Q: What does SevenNet-l3i5 (machine-learned potential) give for the neutral Ir self-interstitial in Y2IrNi3As4 (space group P-4m2, #115) (vs. pure elements, 30 atoms/cell) (remark: doubtful: a label or description may not fit the structure that was computed)?
A: The E_form is 1.63 eV.

Task: estimate the r2SCAN+D3(BJ) result for a neutral Zn-on-Te antisite (site 2 of 4) in HgZn5Te6 (space group R3, #146) (vs. pure elements, 24 atoms/cell).
Answer: E_form 4.11 eV

Task: estimate the MACE-MPA-0 (machine-learned potential) result for the neutral Zr self-interstitial in ZrPd5As (space group P4/mmm, #123) (vs. pure elements, 28 atoms/cell).
Answer: E_form 0.95 eV

Q: What does SevenNet-0 (machine-learned potential) give for a neutral Sn-on-Ca antisite (next to 12 Au and 4 Sn) in Ca3Au8Sn3 (space group P-1, #2) (vs. pure elements, 28 atoms/cell)?
A: The E_form is 2.16 eV.

Task: estimate the r2SCAN+rVV10 result for a neutral W-on-Te antisite (next to 2 Mo and 1 W) in WMo3Se6Te2 (space group Pm, #6) (vs. pure elements, 24 atoms/cell).
Answer: E_form 5.20 eV

Task: estimate the DFT (r2SCAN) result for a neutral N vacancy (site 3 of 3) in Hf3Zr2C2N3 (space group I4mm) (50-atom cell, from the pure elements).
Answer: E_form 3.66 eV

Task: estimate the r2SCAN+D3(BJ)-ATM result for a neutral Ge-on-Ti antisite in half-Heusler TiPdGe (vs. pure elements, 24 atoms/cell).
Answer: E_form 2.47 eV

Task: estimate the HSE06+D3(BJ) result for a neutral S-on-As antisite in AsS (space group C2/m, #12) (36-site supercell, μ_As at the As-rich limit) (remark: doubtful: it includes the strain energy of another functional's geometry).
Answer: E_form 1.55 eV

Q: What does DFT (PBEsol) give for a neutral vacancy on the Zn sublattice in Cs4CdZnPb2 (space group C2/m, #12) (vs. pure elements, 32 atoms/cell)?
A: The E_form is 0.60 eV.

Q: What does rev-vdW-DF2 give for the neutral Nb self-interstitial in TaNb2MoS8 (space group P-6m2, #187) (vs. pure elements, 48 atoms/cell) (remark: doubtful: it includes the strain energy of another functional's geometry)?
A: The E_form is -2.19 eV.

Q: What does DFT (PBEsol) give for a neutral vacancy on the Cu sublattice in CuFe2S3 (space group Pnma, #62) (vs. pure elements, 24 atoms/cell)?
A: The E_form is 0.75 eV.

Task: estimate the hybrid DFT (HSE06) result for a neutral Li interstitial in Ra2ZnTeO6 (space group Fm-3m) (30-atom cell, from the pure elements) (remark: doubtful: it includes the strain energy of another functional's geometry).
Answer: E_form 0.75 eV

Task: estimate the SevenNet-l3i5 (machine-learned potential) result for a neutral Zr-on-Cu antisite in HfZr2Cu (space group P4/mmm, #123) (vs. pure elements, 32 atoms/cell).
Answer: E_form 1.43 eV

Task: estimate the hybrid DFT (HSE06) result for a neutral Y vacancy in Y2ScGaN4 (space group C2/m) (32-atom cell, from the pure elements) (remark: doubtful: it includes the strain energy of another functional's geometry).
Answer: E_form 8.91 eV

Q: What does hybrid DFT (HSE06) give for a neutral vacancy on the Cd sublattice in MgCdZn4Te6 (space group P3m1, #156) (vs. pure elements, 48 atoms/cell) (remark: doubtful: it includes the strain energy of another functional's geometry)?
A: The E_form is 3.04 eV.

Task: estimate the r2SCAN+SOC result for a neutral vacancy on the Zr sublattice (8-fold site) in Zr5Sn3N (space group P63/mcm, #193) (vs. pure elements, 36 atoms/cell) (remark: doubtful: it includes the strain energy of another functional's geometry).
Answer: E_form 1.90 eV

Task: estimate the r2SCAN+D3(BJ) result for a neutral O interstitial in In4GaAlN6 (space group P3) (36-atom cell, from the pure elements) (remark: doubtful: it includes the strain energy of another functional's geometry).
Answer: E_form 0.31 eV

Q: What does hybrid DFT (HSE06) give for a neutral Te-on-Hg antisite (site 2 of 4) in Cd3Hg4ZnTe8 (space group Pm, #6) (vs. pure elements, 32 atoms/cell) (remark: doubtful: it includes the strain energy of another functional's geometry)?
A: The E_form is 2.00 eV.

Q: What does optB88-vdW give for a neutral Al-on-As antisite (site 2 of 2) in GaAl2N2As (space group P1, #1) (vs. pure elements, 24 atoms/cell) (remark: doubtful: it includes the strain energy of another functional's geometry)?
A: The E_form is 2.59 eV.

Q: What does hybrid DFT (HSE06) give for a neutral vacancy on the Ge sublattice (site 2 of 2) in Ge3Si13 (space group C2, #5) (48-site supercell, μ_Ge at the Ge-rich limit) (remark: doubtful: it includes the strain energy of another functional's geometry)?
A: The E_form is 4.11 eV.

Q: What does r2SCAN+rVV10 give for a neutral Br-on-Mn antisite in RbMnCl2Br (space group I4/mcm, #140) (vs. pure elements, 40 atoms/cell)?
A: The E_form is 5.36 eV.

Q: What does r2SCAN+SOC give for a neutral Si vacancy in TiWSi (space group Pnma) (24-atom cell, from the pure elements)?
A: The E_form is 3.75 eV.

Task: estimate the r2SCAN+SOC result for a neutral Ga vacancy (8-fold site) in Pd5CuGa6 (space group C2/m) (36-atom cell, from the pure elements) (remark: doubtful: it includes the strain energy of another functional's geometry).
Answer: E_form 0.00 eV

Q: What does DFT (r2SCAN) give for a neutral vacancy on the S sublattice (next to 4 Hg) in Hg3Zn3S2Se4 (space group P3m1, #156) (vs. pure elements, 48 atoms/cell)?
A: The E_form is 1.18 eV.

Q: What does SG4 give for a neutral Ga-on-Al antisite in Ga3AlP3Sb (space group Amm2, #38) (vs. pure elements, 32 atoms/cell) (remark: doubtful: it includes the strain energy of another functional's geometry)?
A: The E_form is 0.04 eV.

Task: estimate the TPSS result for a neutral vacancy on the Se sublattice (next to 1 Cd and 3 Hg) in Cd3Hg2Se2Te3 (space group Cm, #8) (vs. pure elements, 30 atoms/cell) (remark: doubtful: it includes the strain energy of another functional's geometry).
Answer: E_form 1.33 eV

Q: What does r2SCAN+rVV10 give for a neutral vacancy on the Ni sublattice (site 1 of 4) in Hf2Ni9Sn (space group P4/mmm, #123) (vs. pure elements, 48 atoms/cell)?
A: The E_form is 1.10 eV.

Task: estimate the DFT (r2SCAN) result for a neutral vacancy on the Ge sublattice (4-fold site) in Sr2Zn4AlGe3 (space group P-4m2, #115) (vs. pure elements, 30 atoms/cell).
Answer: E_form 1.23 eV

Task: estimate the vdW-DF-cx result for a neutral Sn-on-In antisite in Au4Ag5InSn2 (space group P3m1, #156) (vs. pure elements, 48 atoms/cell) (remark: doubtful: it includes the strain energy of another functional's geometry).
Answer: E_form 0.14 eV

Task: estimate the MACE-MPA-0 (machine-learned potential) result for a neutral Fe-on-Ti antisite in TiFe2Co5 (space group I4/mmm) (32-atom cell, from the pure elements).
Answer: E_form 0.91 eV

Task: estimate the DFT (r2SCAN) result for a neutral Ga vacancy in RhCoZnGa (space group F-43m) (32-atom cell, from the pure elements) (remark: doubtful).
Answer: E_form 3.46 eV

Task: estimate the hybrid DFT (HSE06) result for a neutral vacancy on the Ru sublattice (site 2 of 3) in Ta2Ru5Al3 (space group P-1, #2) (vs. pure elements, 30 atoms/cell) (remark: doubtful: it includes the strain energy of another functional's geometry).
Answer: E_form 3.45 eV